| compound | symmetry | theory | polycrystalline shear wave velocity [km s⁻¹] | elastic-constant Debye temperature TD [K] |
|---|---|---|---|---|
| Cd3Bi2S2Cl8 | #12 | PBE+D3 | 1.568 | 174.8 |
| InAl5P6 | #156 | PBEsol | 3.826 | 458.7 |